Computed values

Task: estimate the PBE0-D3(BJ) result for the gas-phase reaction SiPh4 → SiPh3 + Ph.
Answer: Si-C distance to the leaving ligand in the reactant 1.873 Å, total Wiberg-Mayer bond order to the leaving ligand 0.87, relaxed force constant of the bond that breaks 290 N/m, Bader charge on the leaving ligand in the reactant -0.71 e and electronic dissociation energy to unrelaxed fragments 436 kJ/mol

Task: estimate the PBE0-D3(BJ) result for the gas-phase reaction SiMe3(NHSiMe3) → SiMe2(NHSiMe3) + Me.
Answer: Si-C distance to the leaving ligand in the reactant 1.874 Å, total Wiberg-Mayer bond order to the leaving ligand 0.85, relaxed force constant of the bond that breaks 280 N/m, Bader charge on the leaving ligand in the reactant -0.72 e and electronic dissociation energy to unrelaxed fragments 423 kJ/mol